Relaxed structures from a DFT study of Au on Al's site at the Al core of the 30° Shockley partial in AlSb (F-43m)

They can include metastable forms and reference structures, such as a clean host or a free molecule. Learned potentials proposed many of the starting structures, and made any amorphous part.

The defect in the perfect supercell (Al287AuSb288, charge +2), relaxed in r2SCAN:
576
Lattice="22.7057 -21.4071 0 22.7057 21.4071 0 0 0 17.4789" pbc="T T T"
Sb 22.704 -18.733 -0.001
Al 25.229 -17.844 0.002
Sb 25.224 -15.168 0.006
Al 20.184 -14.271 0.001
Al 27.748 -14.28 0.011
Sb 20.182 -11.594 0.003
Sb 27.74 -11.604 0.014
Al 15.137 -10.704 0
Al 22.706 -10.702 0.007
Al 30.263 -10.716 0.024
Sb 15.138 -8.028 0.001
Sb 22.706 -8.026 0.007
Sb 30.247 -8.041 0.027
Al 10.091 -7.139 -0.002
Al 17.66 -7.135 0.004
Al 25.229 -7.133 0.01
Sb 10.091 -4.463 0
Sb 17.66 -4.458 0.005
Sb 25.228 -4.458 0.007
Al 12.614 -3.571 0.003
Al 20.182 -3.566 0.006
Al 27.75 -3.567 0.006
Sb 5.043 -0.896 -0.001
Sb 12.614 -0.894 0.005
Sb 20.182 -0.889 0.006
Sb 27.75 -0.892 0.002
Al 7.568 -0.008 0.003
Al 15.136 -0.003 0.006
Al 22.704 0.002 0.005
Sb 7.564 2.668 0.006
Sb 15.135 2.675 0.009
Sb 22.704 2.678 0.004
Al 10.087 3.552 0.01
Al 17.657 3.568 0.006
Al 25.226 3.569 0.001
Sb 10.082 6.228 0.016
Sb 17.656 6.247 0.008
Sb 25.226 6.245 -0.001
Al 12.605 7.105 0.022
Al 20.18 7.136 0.003
Sb 12.599 9.782 0.036
Al 15.118 10.667 0.035
Sb 15.058 13.335 0.038
Al 32.77 -7.151 0.055
Al 21.445 -17.839 2.183
Sb 21.443 -15.164 2.186
Sb 29.006 -15.172 2.196
Al 16.399 -14.271 2.183
Al 23.966 -14.273 2.191
Sb 16.399 -11.595 2.184
Sb 23.962 -11.597 2.193
Sb 31.523 -11.608 2.207
Al 11.352 -10.706 2.182
Al 18.922 -10.702 2.188
Al 26.484 -10.707 2.2
Sb 11.354 -8.03 2.183
Sb 18.923 -8.026 2.189
Sb 26.48 -8.031 2.199
Sb 34.036 -8.043 2.23
Al 36.553 -7.153 2.223
Al 13.876 -7.137 2.186
Al 21.445 -7.132 2.193
Al 28.998 -7.135 2.213
Sb 6.305 -4.464 2.181
Sb 13.876 -4.461 2.187
Sb 21.444 -4.456 2.192
Sb 29.013 -4.461 2.191
Sb 36.582 -4.476 2.167
Al 8.829 -3.573 2.184
Al 16.398 -3.569 2.189
Al 23.966 -3.565 2.192
Al 31.536 -3.573 2.186
Al 39.1 -3.569 2.17
Sb 1.258 -0.894 2.18
Sb 8.828 -0.898 2.188
Sb 16.398 -0.892 2.191
Sb 23.966 -0.89 2.19
Sb 31.538 -0.898 2.179
Sb 39.105 -0.894 2.174
Al 3.783 -0.005 2.184
Al 11.351 -0.009 2.191
Al 18.919 0.001 2.191
Al 26.488 0.001 2.187
Al 34.063 -0.021 2.166
Al 41.628 0.002 2.177
Sb 3.781 2.671 2.188
Sb 11.35 2.667 2.195
Sb 18.919 2.679 2.192
Sb 26.488 2.677 2.186
Sb 34.064 2.662 2.168
Sb 41.627 2.676 2.18
Al 6.304 3.559 2.192
Al 13.872 3.553 2.197
Al 21.442 3.569 2.189
Al 29.01 3.567 2.181
Al 36.583 3.565 2.177
Sb 13.872 6.229 2.205
Sb 21.441 6.246 2.187
Sb 29.011 6.242 2.181
Sb 36.582 6.242 2.179
Al 8.822 7.122 2.201
Al 16.393 7.115 2.2
Al 23.964 7.136 2.184
Al 31.534 7.132 2.179
Sb 16.397 9.793 2.217
Sb 23.963 9.812 2.18
Sb 31.535 9.808 2.18
Al 11.338 10.687 2.216
Al 18.912 10.704 2.179
Al 26.487 10.702 2.18
Sb 18.88 13.38 2.154
Sb 26.485 13.377 2.176
Al 21.421 14.275 2.16
Al 29.01 14.268 2.179
Sb 21.435 16.948 2.171
Al 23.964 17.839 2.175
Sb 22.689 13.38 4.349
Sb 22.705 -18.731 4.368
Al 25.228 -17.842 4.372
Sb 17.66 -15.161 4.367
Sb 25.225 -15.166 4.375
Al 20.183 -14.27 4.371
Al 27.747 -14.277 4.38
Sb 12.615 -11.596 4.366
Sb 20.182 -11.594 4.373
Sb 27.745 -11.601 4.383
Al 15.138 -10.703 4.369
Al 22.704 -10.702 4.378
Al 30.265 -10.71 4.39
Sb 15.139 -8.027 4.371
Sb 22.704 -8.027 4.379
Sb 30.262 -8.034 4.393
Al 10.09 -7.14 4.367
Al 17.662 -7.134 4.375
Al 25.225 -7.133 4.386
Al 32.778 -7.138 4.408
Sb 10.091 -4.464 4.369
Sb 17.661 -4.458 4.375
Sb 25.23 -4.458 4.377
Sb 32.796 -4.463 4.373
Sb 40.364 -4.456 4.354
Al 5.045 -3.571 4.365
Al 12.614 -3.572 4.372
Al 20.182 -3.564 4.377
Al 27.751 -3.566 4.376
Al 35.316 -3.57 4.351
Sb 5.044 -0.896 4.368
Sb 12.613 -0.897 4.375
Sb 20.181 -0.887 4.378
Sb 27.752 -0.892 4.371
Sb 35.323 -0.895 4.354
Sb 42.889 -0.89 4.361
Al 0.001 0.001 4.365
Al 7.567 -0.006 4.372
Al 15.136 -0.006 4.377
Al 22.704 0.003 4.375
Al 30.274 -0.002 4.366
Al 37.844 0.003 4.357
Sb 7.566 2.67 4.376
Sb 15.136 2.67 4.382
Sb 22.703 2.679 4.374
Sb 30.275 2.673 4.364
Sb 37.845 2.677 4.361
Al 10.088 3.559 4.379
Al 17.657 3.562 4.38
Al 25.226 3.569 4.371
Al 32.798 3.559 4.356
Al 40.367 3.571 4.364
Sb 10.087 6.235 4.384
Sb 17.659 6.239 4.386
Sb 25.225 6.244 4.369
Sb 32.8 6.237 4.359
Al 12.608 7.124 4.387
Al 20.178 7.137 4.371
Al 27.749 7.134 4.366
Al 35.321 7.135 4.364
Sb 12.608 9.801 4.394
Sb 20.176 9.815 4.368
Sb 27.748 9.809 4.365
Al 15.127 10.694 4.392
Al 22.701 10.705 4.363
Al 30.272 10.7 4.365
Sb 15.137 13.368 4.392
Sb 30.273 13.375 4.364
Al 17.651 14.277 4.354
Al 25.219 14.273 4.355
Sb 25.225 16.946 4.361
Al 20.182 17.843 4.358
Sb 6.306 -4.463 6.549
Sb 36.583 -4.454 6.534
Al 39.105 -3.56 6.537
Sb 1.264 -0.89 6.549
Sb 39.107 -0.886 6.541
Al 34.056 0.005 6.537
Al 41.63 0.006 6.545
Sb 34.061 2.679 6.543
Sb 41.629 2.68 6.548
Al 36.583 3.573 6.544
Sb 36.583 6.247 6.549
Al 31.536 7.131 6.546
Sb 31.536 9.807 6.548
Al 26.487 10.703 6.549
Sb 18.924 13.382 6.535
Sb 26.483 13.378 6.541
Al 21.446 14.278 6.541
Al 29.01 14.269 6.546
Sb 21.447 16.952 6.541
Al 23.971 17.843 6.546
Al 21.446 -17.836 6.552
Sb 21.444 -15.161 6.555
Sb 29.011 -15.167 6.563
Al 16.4 -14.267 6.551
Al 23.967 -14.271 6.559
Sb 16.4 -11.592 6.554
Sb 23.966 -11.595 6.562
Sb 31.532 -11.6 6.571
Al 11.352 -10.706 6.551
Al 18.923 -10.7 6.558
Al 26.487 -10.705 6.567
Sb 11.352 -8.03 6.553
Sb 18.925 -8.024 6.561
Sb 26.489 -8.029 6.57
Sb 34.055 -8.031 6.58
Al 13.875 -7.137 6.555
Al 21.448 -7.131 6.566
Al 29.008 -7.134 6.576
Al 36.569 -7.127 6.556
Sb 13.876 -4.461 6.558
Sb 21.446 -4.456 6.562
Sb 29.013 -4.46 6.562
Al 8.83 -3.572 6.553
Al 16.398 -3.568 6.56
Al 23.969 -3.564 6.562
Al 31.534 -3.566 6.557
Sb 8.829 -0.896 6.556
Sb 16.398 -0.891 6.563
Sb 23.968 -0.889 6.56
Sb 31.537 -0.891 6.552
Al 3.787 0 6.553
Al 11.352 -0.005 6.559
Al 18.919 0.003 6.564
Al 26.49 0.001 6.557
Sb 3.785 2.675 6.556
Sb 11.351 2.671 6.563
Sb 18.918 2.682 6.569
Sb 26.489 2.676 6.554
Al 6.307 3.564 6.56
Al 13.872 3.562 6.565
Al 21.442 3.571 6.559
Al 29.012 3.566 6.55
Sb 13.872 6.239 6.571
Sb 21.44 6.248 6.558
Sb 29.012 6.241 6.55
Al 8.826 7.13 6.567
Al 16.392 7.131 6.569
Al 23.964 7.137 6.554
Sb 16.397 9.808 6.575
Sb 23.962 9.813 6.55
Al 11.346 10.7 6.576
Al 18.917 10.707 6.554
Sb 22.709 -18.727 8.736
Al 25.232 -17.838 8.74
Sb 17.663 -15.157 8.736
Sb 25.23 -15.162 8.743
Al 20.186 -14.267 8.74
Al 27.752 -14.273 8.747
Sb 12.615 -11.594 8.736
Sb 20.186 -11.591 8.743
Al 15.138 -10.702 8.739
Al 22.709 -10.7 8.747
Sb 15.138 -8.026 8.741
Al 10.089 -7.139 8.736
Al 17.66 -7.133 8.744
Sb 10.091 -4.463 8.739
Sb 17.661 -4.457 8.745
Sb 25.232 -4.458 8.749
Sb 32.801 -4.457 8.742
Sb 40.374 -4.45 8.718
Al 5.051 -3.567 8.735
Al 12.613 -3.57 8.742
Al 20.182 -3.564 8.746
Al 27.754 -3.565 8.747
Al 35.317 -3.55 8.707
Sb 5.048 -0.893 8.737
Sb 12.614 -0.894 8.745
Sb 20.183 -0.888 8.747
Sb 27.752 -0.891 8.743
Sb 35.322 -0.878 8.721
Sb 42.894 -0.885 8.728
Al 0.006 0.005 8.733
Al 7.571 -0.002 8.741
Al 15.135 -0.001 8.747
Al 22.705 0.003 8.744
Al 30.273 0 8.738
Al 37.846 0.012 8.722
Sb 7.569 2.674 8.744
Sb 22.705 2.679 8.743
Sb 30.275 2.675 8.736
Sb 37.846 2.685 8.729
Al 10.09 3.564 8.747
Al 25.228 3.569 8.74
Al 32.795 3.57 8.727
Al 40.37 3.576 8.732
Sb 25.227 6.245 8.738
Sb 32.798 6.245 8.733
Al 20.179 7.139 8.745
Al 27.75 7.135 8.735
Al 35.32 7.138 8.733
Sb 20.178 9.816 8.741
Sb 27.749 9.81 8.734
Al 22.704 10.707 8.737
Al 30.273 10.699 8.733
Sb 15.149 13.383 8.72
Sb 22.711 13.381 8.723
Sb 30.271 13.376 8.733
Al 17.667 14.284 8.718
Al 25.234 14.275 8.73
Sb 25.233 16.949 8.729
Al 20.192 17.849 8.724
Sb 27.752 -11.597 8.75
Al 30.273 -10.706 8.754
Sb 22.714 -8.025 8.752
Sb 30.279 -8.029 8.759
Al 25.238 -7.131 8.756
Al 32.799 -7.131 8.763
Sb 15.134 2.678 8.751
Al 17.654 3.574 8.754
Sb 10.09 6.241 8.751
Sb 17.653 6.258 8.76
Al 12.61 7.134 8.753
Sb 12.611 9.811 8.758
Al 15.129 10.709 8.755
Al 21.452 -17.832 10.92
Sb 21.449 -15.157 10.924
Sb 29.014 -15.164 10.931
Al 16.401 -14.267 10.92
Al 23.973 -14.268 10.928
Sb 16.4 -11.591 10.924
Sb 23.972 -11.592 10.932
Sb 31.539 -11.596 10.938
Al 11.352 -10.705 10.921
Al 18.924 -10.7 10.927
Al 26.496 -10.702 10.934
Sb 11.351 -8.029 10.922
Sb 18.923 -8.024 10.929
Sb 26.508 -8.026 10.945
Sb 34.078 -8.022 10.947
Al 13.874 -7.137 10.925
Al 21.446 -7.131 10.932
Al 29.037 -7.131 10.948
Al 36.593 -7.106 10.89
Sb 6.308 -4.462 10.921
Sb 13.875 -4.46 10.927
Sb 21.445 -4.456 10.931
Sb 29.02 -4.458 10.935
Sb 36.59 -4.435 10.886
Al 8.831 -3.57 10.924
Al 16.397 -3.568 10.929
Al 23.967 -3.564 10.932
Al 31.542 -3.566 10.928
Al 39.116 -3.549 10.897
Sb 1.268 -0.887 10.917
Sb 8.831 -0.894 10.926
Sb 16.398 -0.89 10.931
Sb 23.967 -0.889 10.929
Sb 31.538 -0.891 10.923
Sb 39.112 -0.876 10.906
Al 3.791 0.003 10.922
Al 11.353 -0.002 10.929
Al 18.919 0.003 10.931
Al 26.489 0.002 10.927
Al 34.054 0.012 10.901
Al 41.637 0.012 10.911
Sb 3.788 2.678 10.925
Sb 11.352 2.676 10.932
Sb 18.92 2.681 10.934
Sb 26.489 2.677 10.925
Sb 34.06 2.687 10.914
Sb 41.633 2.686 10.916
Al 6.31 3.567 10.928
Al 13.873 3.569 10.936
Al 21.443 3.57 10.928
Al 29.012 3.568 10.921
Al 36.583 3.575 10.912
Sb 21.442 6.247 10.928
Sb 29.012 6.243 10.921
Sb 13.872 6.251 10.94
Sb 36.583 6.25 10.918
Al 8.83 7.134 10.935
Al 23.966 7.137 10.923
Al 31.535 7.133 10.919
Al 16.387 7.154 10.949
Sb 23.965 9.813 10.921
Sb 31.535 9.809 10.92
Al 11.353 10.708 10.942
Al 18.918 10.711 10.929
Al 26.489 10.704 10.919
Sb 18.942 13.386 10.89
Sb 26.488 13.379 10.918
Al 21.463 14.282 10.909
Al 29.012 14.269 10.92
Sb 21.457 16.955 10.906
Al 23.98 17.846 10.914
Sb 16.386 9.847 10.955
Sb 22.711 -18.723 13.106
Al 25.236 -17.836 13.11
Sb 17.663 -15.156 13.106
Sb 25.232 -15.159 13.113
Al 20.188 -14.267 13.109
Al 27.757 -14.271 13.116
Sb 12.614 -11.595 13.107
Sb 20.185 -11.591 13.112
Sb 27.756 -11.593 13.121
Al 15.137 -10.703 13.109
Al 22.709 -10.7 13.115
Al 30.284 -10.704 13.123
Sb 15.137 -8.027 13.11
Sb 22.709 -8.024 13.117
Sb 30.313 -8.027 13.144
Al 10.09 -7.138 13.107
Al 17.66 -7.134 13.113
Al 25.233 -7.131 13.12
Sb 10.091 -4.462 13.109
Sb 17.66 -4.458 13.114
Sb 25.23 -4.457 13.117
Sb 32.814 -4.456 13.117
Sb 40.389 -4.437 13.076
Al 5.049 -3.569 13.106
Al 12.614 -3.57 13.112
Al 20.182 -3.565 13.115
Al 27.752 -3.565 13.116
Al 35.328 -3.539 13.062
Sb 5.048 -0.893 13.107
Sb 12.614 -0.893 13.114
Sb 20.182 -0.888 13.116
Sb 27.752 -0.89 13.112
Sb 35.325 -0.862 13.088
Sb 42.899 -0.877 13.096
Al 0.014 0.009 13.101
Al 7.571 -0.002 13.111
Al 15.136 -0.002 13.116
Al 22.705 0.002 13.114
Al 30.273 0.001 13.107
Al 37.851 0.015 13.088
Sb 7.57 2.675 13.114
Sb 15.136 2.678 13.118
Sb 22.705 2.678 13.113
Sb 30.273 2.676 13.106
Sb 37.848 2.69 13.098
Al 10.092 3.565 13.117
Al 17.656 3.571 13.118
Al 25.227 3.569 13.109
Al 32.796 3.565 13.103
Al 40.373 3.576 13.101
Sb 10.092 6.245 13.121
Sb 25.227 6.245 13.108
Sb 32.797 6.242 13.105
Sb 17.657 6.253 13.122
Al 12.612 7.141 13.126
Al 20.181 7.139 13.113
Al 27.75 7.135 13.105
Al 35.32 7.135 13.104
Sb 12.61 9.828 13.135
Sb 20.18 9.816 13.111
Sb 27.749 9.811 13.105
Al 22.704 10.706 13.106
Al 30.273 10.701 13.105
Sb 22.703 13.382 13.101
Sb 30.273 13.377 13.105
Sb 15.158 13.463 13.074
Al 17.69 14.299 13.07
Al 25.229 14.273 13.103
Sb 25.23 16.948 13.102
Al 20.208 17.858 13.089
Al 32.864 -7.13 13.155
Al 15.115 10.763 13.154
Sb 36.615 -4.448 15.21
Al 21.452 -17.835 15.291
Sb 21.446 -15.159 15.295
Sb 29.007 -15.17 15.303
Al 16.4 -14.271 15.291
Al 23.971 -14.27 15.298
Sb 16.399 -11.594 15.293
Sb 23.968 -11.594 15.301
Sb 31.516 -11.611 15.317
Al 11.351 -10.706 15.291
Al 18.922 -10.702 15.297
Al 26.493 -10.703 15.305
Sb 11.353 -8.029 15.292
Sb 18.922 -8.026 15.298
Sb 26.494 -8.027 15.304
Al 13.875 -7.137 15.295
Al 21.445 -7.133 15.301
Al 29.02 -7.132 15.309
Au 36.583 -7.138 15.291
Sb 6.307 -4.462 15.291
Sb 13.876 -4.46 15.296
Sb 21.444 -4.457 15.3
Sb 29.015 -4.458 15.301
Al 8.831 -3.571 15.294
Al 16.398 -3.568 15.299
Al 23.966 -3.565 15.301
Al 31.538 -3.57 15.297
Al 39.13 -3.547 15.255
Sb 1.262 -0.891 15.289
Sb 8.83 -0.895 15.296
Sb 16.398 -0.891 15.3
Sb 23.966 -0.89 15.299
Sb 31.536 -0.894 15.292
Sb 39.113 -0.868 15.275
Al 3.788 -0.003 15.292
Al 11.353 -0.005 15.299
Al 18.92 0.002 15.3
Al 26.488 0.002 15.296
Al 34.058 -0.007 15.284
Al 41.644 0.01 15.282
Sb 3.783 2.674 15.296
Sb 11.351 2.674 15.302
Sb 18.92 2.68 15.301
Sb 26.488 2.677 15.295
Sb 34.061 2.673 15.287
Sb 41.631 2.686 15.287
Al 6.308 3.559 15.299
Al 13.873 3.564 15.303
Al 21.443 3.57 15.298
Al 29.011 3.568 15.291
Al 36.583 3.567 15.286
Sb 13.872 6.245 15.308
Sb 21.442 6.246 15.297
Sb 29.011 6.243 15.291
Sb 36.582 6.245 15.289
Al 8.827 7.116 15.309
Al 16.391 7.142 15.305
Al 23.965 7.137 15.293
Al 31.534 7.133 15.289
Sb 16.387 9.828 15.312
Sb 23.964 9.813 15.291
Sb 31.535 9.809 15.29
Al 11.342 10.671 15.335
Al 18.915 10.708 15.294
Al 26.488 10.703 15.289
Sb 18.902 13.385 15.275
Sb 26.487 13.378 15.288
Al 21.436 14.276 15.283
Al 29.012 14.269 15.29
Sb 21.442 16.95 15.281
Al 23.97 17.841 15.286
Sb 34.059 -8.064 15.389
Al 35.337 -3.628 17.438
Al 17.592 14.273 17.43
Sb 17.66 -15.163 17.476
Sb 12.614 -11.597 17.475
Sb 32.8 -4.475 17.477
Sb 40.348 -4.46 17.456
Al 5.046 -3.571 17.475
Sb 35.332 -0.924 17.45
Sb 42.886 -0.893 17.47
Al 0.001 -0.001 17.474
Al 30.272 -0.001 17.476
Al 37.846 -0.007 17.468
Sb 30.273 2.674 17.475
Sb 37.843 2.673 17.47
Al 32.795 3.563 17.471
Al 40.368 3.567 17.474
Sb 32.797 6.241 17.473
Al 27.749 7.135 17.475
Al 35.319 7.134 17.474
Sb 20.177 9.814 17.477
Sb 27.749 9.81 17.474
Al 22.702 10.704 17.474
Al 30.272 10.701 17.475
Sb 22.696 13.379 17.467
Sb 30.273 13.376 17.475
Al 25.224 14.271 17.47
Sb 25.225 16.946 17.472
Al 20.177 17.839 17.463
